Computed values

r2SCAN+U run on NbTiO4 in P-1, no. 2 finished: E above hull = 0.0 meV atom⁻¹, ρ = 5.02 g/cm3